Computed values

When a Zn atom (neighbours O at 1.94, 1.95, 1.97 and 2.05 Å; nearest metal Ga at 3.07 Å; 2.74 Å from the defect) at interstitial H (charge 0; as H on metal; nearest metals Zn at 1.8 Å, Zn at 2.7 Å, Ga at 3.0 Å, Ga at 3.3 Å and Ga at 3.3 Å) in amorphous InGaZnO4 (a-InGaZnO4) is calculated with LAK on r²SCAN geometries (remark: a learned potential made the glass; the isotropic part lacks core polarization; this form is never the stable one in HSE06), the A_iso(⁶⁷Zn) is -5.9 MHz, the ⁶⁷Zn hyperfine principal value (smallest in magnitude) is -5.5 MHz, the principal value of A(⁶⁷Zn) with the second-largest magnitude is -6.0 MHz and the largest-magnitude principal component of the zinc-67 hyperfine interaction is -6.3 MHz.
When the ionizing collision of an electron with a free ScH2 molecule producing ScH + H⁺ + 2e is calculated with PBE0-D3(BJ)//ωB97X-D3(BJ) (remark: not checked against measurements; a ground state's spin is unsure), the thermochemical threshold E_th(0 K) is 16.36 eV.
When a Pca2_1 ZrO2 (111) slab in vacuum (5 cation layers) (c as the polar axis, 1 O removed from each side per 46 Å² cell, 2 F added for every O removed) is calculated with PBEsol on r²SCAN+rVV10 geometries (remark: not checked against measurements), the energy of the uncleaved crystal above the bulk monoclinic phase (space group P21/c) is 52.3 meV per cation.
We ran optB88-vdW//rev-vdW-DF2 on the reaction Ru(chd)(CO)3* → Ru(CO)3* + chd* on Ru(10-15) (chd: 1,3-cyclohexadiene) (remark: the same calculation in rev-vdW-DF2 missed its lab check; it probably has a faster way to split; DFT didn't follow the whole path) and found that its barrier height from the adsorbed reactant to the transition state is 0.73 eV and its saddle-point energy with respect to the gaseous reactant is -3.07 eV.
We ran r²SCAN+rVV10 on one triplet O2 molecule in SiO2 glass of ordinary density modelled by the bond-switching method (at the limiting constriction of one model cell, a ring with 10 Si and 10 O, centered 2.62 Å from the closest atom of the gas-free glass, tightest contact O–O at 2.64 Å) (remark: the glass is a bond-switching model; the search can miss sites where the gas takes an electron or reacts) and found that its hop distance over the barrier is 5.1 Å, its greatest start-to-end displacement of an atom of the glass matrix in the activated hop is 0.1 Å, its activation energy for that single hop out of the shallower well (coarser computational settings) is 0.12 eV and its activation energy for that single hop out of the deeper well (coarser computational settings) is 0.34 eV.
When tetragonal (P42/nmc) Hf0.5Zr0.5O2 with La on 6.25% of the cation sites, Si on 3.12% of the cation sites and compensating vacancies on 1.56% of the O sites (stress-free, one quasi-random Zr15Hf14La2SiO63 cell) is calculated with HSE06 (remark: the same calculation in r2SCAN+rVV10 missed its lab check; the tetragonal cell is distorted, and is tetragonal only on average), the ε_r^S (static, mean) is 35.8, the ε_min^S (static, smallest principal value) is 22.4, the median principal value of the static relative permittivity tensor, constant strain is 41.4 and the largest principal static ε_r at constant strain is 43.5.
When a Zn atom (bonded to 4 O; 2.79 Å from the defect) at interstitial H (charge -1; as a hydroxyl; nearest metals Zn at 2.4 Å, Zn at 2.5 Å, Zn at 2.6 Å, Zn at 2.8 Å and Ga at 2.8 Å) in amorphous Ga-Zn oxide (Ga:Zn = 2:1) is calculated with HSE06 on r²SCAN geometries (remark: such values missed their lab check; a learned potential made the glass; metals trap two of the electrons, and in HSE06 such forms are almost never as stable as charge +1; includes a lasting rearrangement of the glass), the C_Q (e²qQ/h) of ⁶⁷Zn is 12.2 MHz.
When the gas-phase electron-impact dissociative ionization e + C2F6 → CF3⁺ + CF3 + 2e (parent molecule: hexafluoroethane) is calculated with B2GP-PLYP-D3(BJ)//ωB97X-D3(BJ) (remark: this method's mean absolute error is over its lab check's limit), the thermochemical threshold E_th(0 K) is 13.06 eV.
When the gas-phase dissociative electron attachment e⁻ + VOCl2 → VCl2⁻ + O is calculated with ωB97M-V//ωB97X-D3(BJ) (remark: not checked against measurements; unsure, as CCSD(T) disagrees), the thermochemical threshold E_th(0 K) is 3.91 eV.
We ran harmonic transition-state theory on RPBE//rev-vdW-DF2 on the reaction MoO2Br2* + SiH3* → MoO2Br* + SiH3Br* on Si-terminated tetragonal MoSi2(112) and found that its log10 of the forward rate constant in site⁻¹ s⁻¹ at 200 °C and unit coverages is 0.5, its log10 of the forward rate constant in site⁻¹ s⁻¹ at 300 °C and unit coverages is 2.5 and its log10 of the forward rate constant in site⁻¹ s⁻¹ at 400 °C and unit coverages is 3.9.
When a Si dangling bond (backed by three Si, a centre of the Pb family) near the interface of SiO2 on (111) silicon (model 2) (1.1 Å from interface 2 on the Si side) is calculated with HSE06 (remark: one site in one model; this method failed its lab check), the vertical trap level E_T − E_V(Si) for charge -1 → 0 is 0.49 eV, the E_relax after vertical transition (-1 → 0) is 0.50 eV and the configuration-coordinate difference ΔQ between the 0 and -1 charge states is 3.0 amu^½ Å.
We ran RPBE on r²SCAN+rVV10 geometries on single Ir atom on free-standing ML 1T-TiS2 with a top-bottom S vacancy pair at the shortest possible separation (remark: the same calculation in r2SCAN+rVV10 missed its lab check; includes a lasting relaxation of the sheet; the empty opening is metastable) and found that its E_ads at the most favorable site, referenced to the isolated atom, positive for binding is 5.51 eV, its transition-state energy for penetration relative to the free atom is -4.34 eV, its ΔE at the most stable site, relative to an adatom on the defect-free sheet is -0.80 eV and its transition-state energy for passing through the sheet, relative to an adatom on the pristine sheet is 0.36 eV.